Simulation summary

Calculations on lithium manganese antimonide (LiMnSb) (P4/nmm, no. 129) with r²SCAN (remark: not the ground state; doubtful) yield an orbital magnetic moment μL of the most magnetic species of 0.014 μ_B. With GGA-PBEsol, we obtain for the Co-Pt-Cu compound Co2PtCu (P4mm, no. 99) an orbital magnetic moment μL of the most magnetic species of 0.060 μ_B, a Voigt–Reuss–Hill shear modulus of 95.63 GPa, a VRH-averaged elastic modulus E of 251.2 GPa, a stiffness matrix element C11 of 383.7 GPa, a stiffness matrix element C12 of 119.9 GPa and a stiffness matrix element C13 of 190.0 GPa. With GGA-PBEsol, we obtain for the Co-Ni-Al compound Co2NiAl (Fm-3m, no. 225) (uniaxial strain ∥ [111]: -0.8%) an orbital magnetic moment μL of the most magnetic species of 0.032 μ_B, a strain energy per atom of 0.975 meV per atom and a uniaxial stress (tension positive) of -3.301 GPa. Calculations on the Rh-Co compound Rh3Co (Pm-3m, no. 221) (uniaxial strain ∥ [110]: +0.75%) with GGA-PBEsol yield an orbital magnetic moment μL of the most magnetic species of 0.086 μ_B, a strain energy per atom of 0.745 meV per atom and a uniaxial stress (tension positive) of 2.786 GPa. With r²SCAN, we obtain for the Fe-Al compound Fe2Al3 (P-3m1, no. 164) (with the lattice vectors of Fe2Ga3) (remark: doubtful) an orbital magnetic moment μL of the most magnetic species of 0.059 μ_B. Calculations on Heusler Co2MnSb with GGA-PBEsol yield an orbital magnetic moment μL of the most magnetic species of 0.020 μ_B. With r²SCAN, we obtain for the W-Ru-Co-Al compound WRuCoAl (Pmmm, no. 47) an orbital magnetic moment μL of the most magnetic species of 0.111 μ_B, a Poisson's ratio νH in the Hill approximation of 0.292, a longitudinal sound speed in the polycrystalline material of 5.958 km s⁻¹, a vt (polycrystal) of 3.228 km s⁻¹ and a ΘD (elastic) of 449.6 K. Calculations on the Ni-Pt-Cu compound Ni3Pt4Cu (P4/mmm, no. 123) with r²SCAN (remark: doubtful) yield an orbital magnetic moment μL of the most magnetic species of 0.045 μ_B. Calculations on the Fe-Co-Zn-Sn compound FeCo4Zn2Sn (P4/mmm, no. 123) with LDA yield an orbital magnetic moment μL of the most magnetic species of 0.058 μ_B, a Poisson's ratio νH in the Hill approximation of 0.333, a longitudinal sound speed in the polycrystalline material of 5.703 km s⁻¹, a vt (polycrystal) of 2.852 km s⁻¹ and a ΘD (elastic) of 421.2 K. With GGA-PBEsol, we obtain for molybdenum manganese iridium germanide (MoMnIrGe) (F-43m, no. 216) (uniaxial strain ∥ [001]: -1%) (remark: doubtful) an orbital magnetic moment μL of the most magnetic species of 0.057 μ_B, a strain energy per atom of 0.945 meV per atom and a uniaxial stress (tension positive) of -2.146 GPa. With LDA, we obtain for the Nb-Ta-Fe compound NbTa2Fe3 (P4/mmm, no. 123) an orbital magnetic moment μL of the most magnetic species of 0.032 μ_B, a Poisson's ratio νH in the Hill approximation of 0.383, a longitudinal sound speed in the polycrystalline material of 5.141 km s⁻¹, a vt (polycrystal) of 2.239 km s⁻¹ and a ΘD (elastic) of 316.2 K. Calculations on ruthenium iron zinc carbide (RuFe2ZnC) (P4/mmm, no. 123) with GGA-PBEsol yield an orbital magnetic moment μL of the most magnetic species of 0.060 μ_B, a Poisson's ratio νH in the Hill approximation of 0.287, a longitudinal sound speed in the polycrystalline material of 6.704 km s⁻¹, a vt (polycrystal) of 3.663 km s⁻¹ and a ΘD (elastic) of 542.8 K. With GGA-PBEsol, we obtain for the Fe-Co-Ni compound FeCo2Ni (I-4m2, no. 119) (-0.8% (001) biaxial strain) an orbital magnetic moment μL of the most magnetic species of 0.049 μ_B and a strain energy per atom of 1.295 meV per atom. With r²SCAN, we obtain for the Co-Ni-Ag-Cu compound CoNiAgCu (Pmm2, no. 25) an orbital magnetic moment μL of the most magnetic species of 0.095 μ_B, a Poisson's ratio νH in the Hill approximation of 0.354, a longitudinal sound speed in the polycrystalline material of 4.819 km s⁻¹, a vt (polycrystal) of 2.290 km s⁻¹ and a ΘD (elastic) of 328.8 K. With GGA-PBEsol, we obtain for calcium manganese fluoride (CaMnF6) (P312, no. 149) (remark: doubtful: the differences between the cells may be largely numerical noise or rounding) an orbital magnetic moment μL of the most magnetic species of -0.024 μ_B. With r²SCAN, we obtain for manganese nickel silicide (MnNiSi) (P63/mmc, no. 194) (at 6 GPa) (remark: doubtful) an orbital magnetic moment μL of the most magnetic species of 0.003 μ_B. Calculations on the Ta-Ru-Co-Ga compound TaRuCoGa (F-43m, no. 216) (-2% (111) biaxial strain) with GGA-PBEsol yield an orbital magnetic moment μL of the most magnetic species of 0.034 μ_B, a strain energy per atom of 15.23 meV per atom and an average of the two in-plane principal stresses (tension taken as positive) of -8.700 GPa. With LDA, we obtain for manganese iron hafnium silicide (MnFeHfSi2) (I-4m2, no. 119) an orbital magnetic moment μL of the most magnetic species of 0.031 μ_B, a Poisson's ratio νH in the Hill approximation of 0.334, a longitudinal sound speed in the polycrystalline material of 5.933 km s⁻¹, a vt (polycrystal) of 2.961 km s⁻¹ and a ΘD (elastic) of 418.5 K. With r²SCAN, we obtain for Ru2CoPtNi2 (P4mm) (remark: doubtful) an orbital magnetic moment μL of the most magnetic species of 0.076 μ_B. Calculations on AgMnS2 (R3m) (on the lattice of AgMnSe2) with GGA-PBEsol yield an orbital magnetic moment μL of the most magnetic species of 0.002 μ_B. Calculations on the Fe-Rh-Al compound FeRh3Al2 (P4/mmm, no. 123) with GGA-PBEsol yield an orbital magnetic moment μL of the most magnetic species of 0.050 μ_B, a Poisson's ratio νH in the Hill approximation of 0.297, a longitudinal sound speed in the polycrystalline material of 6.296 km s⁻¹, a vt (polycrystal) of 3.383 km s⁻¹ and a ΘD (elastic) of 477.6 K. Calculations on manganese sulfide (MnS2) (P-3m1, no. 164) (+2.4% (0001) biaxial strain) with LDA yield an orbital magnetic moment μL of the most magnetic species of 0.003 μ_B, a strain energy per atom of 5.906 meV per atom and an average of the two in-plane principal stresses (tension taken as positive) of 3.045 GPa. Calculations on gamma-MnS (P63mc) (at 1.5 GPa) with GGA-PBEsol (remark: not the ground state) yield an orbital magnetic moment μL of the most magnetic species of 0.005 μ_B. Calculations on hafnium tin vanadium selenide (Hf2SnV2Se10) (P-3m1, no. 164) with LDA yield an orbital magnetic moment μL of the most magnetic species of -0.012 μ_B and a Poisson's ratio νH in the Hill approximation of 0.242.